Computed values

[GGA-PBEsol] Ir3Mn3Zr3Si2Ge [Imm2]: incompressibility = 227 GPa
[GGA-PBEsol] TaHfSi (1 0 0) [P4/nmm], 11.3 Å thin film: surface energy γ = 2.67 J m-2